First-principles data

| Formula | Symmetry | Method | Result |
|---|---|---|---|
| tetragonal Be₂PtNb₂ | P4/mbm | DFT-r2SCAN | atomic volume 13.4 Å³/atom |
| monoclinic MoV₆ | C2/m | DFT-r2SCAN | modulus of elasticity in shear 45.4 GPa; Young's modulus E 124 GPa; Poisson ratio (ν) 0.37; volumetric mass density 6.97 g/cc; bulk modulus (K) 152 GPa; universal anisotropic index 1.5 |
| CaLaCuZn | F-43m | DFT-r2SCAN | unscreened Drude plasma frequency ħω_p 3.96 eV; lowest plasmon energy ħω_pl 11.41 eV; negative of the ratio of the real to the imaginary part of the permittivity at 633 nm 0.21; fraction of incident sunlight absorbed by an opaque specimen 41 %; visible transmittance T_vis at a film thickness of 10 nm 33 %; interband ε_2 averaged over 800–2500 nm 26 |
| Th2IrI2 | C2/m | r2SCAN+rVV10 | 6d-projected local density of states at the Fermi level per eV per thorium atom 0.81; 5f-projected local density of states at the Fermi level per eV per thorium atom 0.21; 5d-projected local density of states at the Fermi level per eV per iridium atom 0.058; 5p-projected local density of states at the Fermi level per eV per iodine atom 0.058 |
| columbite-type magnesium metavanadate | Pbcn | DFT-HSE06 | calculated direct band gap 3.62 eV; calculated SOC-corrected band gap 3.56 eV |
| orthorhombic Bi₄PdRhBa₂ | Amm2 | r2SCAN+rVV10 | elastic stiffness constant C44 23.7 GPa; elastic stiffness constant C55 20.3 GPa; elastic stiffness constant C66 21.0 GPa |
| orthorhombic SnLa₂O₂Se₃ | Pnma | DFT-r2SCAN | electron density-of-states effective mass 0.46 m0; effective density of states in the conduction band at 300 K 7.8e+18 cm^-3; E_CB2 − E_CB1 0.16 eV; effective hole mass 1.4 m0; valence-band density-of-states effective mass 1.9 m0; effective density of states in the valence band at 300 K 6.3e+19 cm^-3 |
| orthorhombic ThBaTl₂Br₈ | Pmmm | r2SCAN+rVV10 | formation energy from the elements -1.73 eV per atom |
| monoclinic InAu₂FeO₆ | C2/c | r2SCAN+U | per-atom electron population of the occupied In(5p) states 0.7; barycentre of the filled part of the In 5p band referenced to the valence band edge E_v -4.07 eV; per-atom electron population of the occupied O(2p) states 5.0; barycentre of the filled part of the O 2p band referenced to the valence band edge E_v -3.50 eV |
| orthorhombic Ca₃C₃Br₂ | Cmcm | DFT-r2SCAN | per-atom electron population of the occupied C(2p) states 3.6; per-atom electron population of the occupied Br(4p) states 5.7; barycentre of the filled part of the Br 4p band referenced to the valence band edge E_v -4.09 eV |
| tetragonal Zn₃Ni₄Fe | P4/mmm | DFT-r2SCAN | modulus of elasticity in shear 61.1 GPa; Young's modulus E 163 GPa; Poisson ratio (ν) 0.34; volumetric mass density 8.75 g/cc; bulk modulus (K) 163 GPa; universal anisotropic index 3.8 |
| tetragonal AlInNi₆ | P4/mmm | DFT-r2SCAN | density of states at the Fermi level 0.56 per eV per atom |
| monoclinic Rh₂Ba₆AsBr₃ | C2/m | r2SCAN+rVV10 | energy above hull (E_hull) 2 meV per atom; energy of cohesion 4.07 eV per atom; volumetric mass density 5.24 g/cc |
| Na3EuBr6 | R3 | r2SCAN+rVV10 | electron density-of-states effective mass 7.4 m0; effective density of states in the conduction band at 300 K 5e+20 cm^-3; separation between the lowest conduction band and the next one of the same spin 4.67 eV; separation between E_c↑ and E_c↓ 4.31 eV; effective hole mass 2.2 m0; valence-band density-of-states effective mass 1.5 m0 |
| monoclinic Lu₃GdS₆ | P2₁/m | DFT-r2SCAN | Curie point T_c 0.99 K; T_ord (mean field) 3.4 K; Curie–Weiss temperature 3.4 K; spin-wave bandwidth 0.41 meV |
| Ga2SnBi | P21/m | r2SCAN+rVV10 | density of states at the Fermi level 0.43 per eV per atom |
| tetragonal Fe₄V | P4₂/m | DFT-r2SCAN | electric field gradient V_zz at V 0.34 ×10²¹ V/m²; V quadrupolar asymmetry parameter η_Q 0.80; V quadrupolar coupling magnitude 0.428 MHz; highest V NQR frequency 0.085 MHz |
| Ag2ZrF6 | P21/c | DFT-r2SCAN | ∂E_g/∂p 18.6 meV/GPa; calculated V(dE_g/dV) -0.29 eV; calculated direct-gap volume deformation potential a_V 0.02 eV; bulk modulus (K) 15.5 GPa |
| NiSnOS | P-1 | DFT-r2SCAN | S quadrupolar coupling magnitude 8.78 MHz; highest S NQR frequency 4.59 MHz |
| rhombohedral Hf₂BTe | R-3m | DFT-r2SCAN | per-atom electron population of the occupied Hf(5d) states 2.9; centroid of the occupied Hf 5d PDOS (E_F = 0) -2.87 eV; per-atom electron population of the occupied B(2p) states 2.7; centroid of the occupied B 2p PDOS (E_F = 0) -2.23 eV; per-atom electron population of the occupied Te(5s) states 1.6; centroid of the occupied Te 5s PDOS (E_F = 0) -12.37 eV |
| orthorhombic In₃Ag₂Ti₃ | Immm | DFT-r2SCAN | modulus of elasticity in shear 46.1 GPa; Young's modulus E 120 GPa; Poisson ratio (ν) 0.30; volumetric mass density 7.84 g/cc; bulk modulus (K) 99.2 GPa; universal anisotropic index 1.4 |
| tetragonal GaGeMoO₆ | P4₂nm | r2SCAN+U shifted to the HSE06 gap | refractive index for 589 nm light polarised normal to the c axis 2.42; refractive index along the c axis at 589 nm 2.59 |
| tetragonal Zn₂Ni₆CN | P4/mmm | DFT-r2SCAN | interband imaginary permittivity ε″ at 0.5 eV 82; interband imaginary permittivity ε″ at 0.75 eV 43; interband imaginary permittivity ε″ at 1 eV 19; interband imaginary permittivity ε″ at 1.25 eV 15; interband imaginary permittivity ε″ at 1.5 eV 12; interband imaginary permittivity ε″ at 2 eV 14 |
| BiZrTaO6 | P-31c | DFT-r2SCAN | ∂E_g/∂p -26.8 meV/GPa; calculated V(dE_g/dV) 3.65 eV; bulk modulus (K) 136 GPa |